DFT results

Formula	Symmetry	Theory	Result
ScFe6Sn6	P6/mmm	r²SCAN	K_0 107 GPa
Hf2Pt2SnGe	I-42d	r2SCAN+rVV10	computed energy gap 1.14 eV
Fe5Si	P-3m1	r²SCAN	average volume per atom 11.5 Å^3/atom
sodium yttrium sulfide	R-3m	r2SCAN+rVV10, without spin-orbit coupling, averaged at 300 K, over all directions	avg. m_h* 1.15 mₑ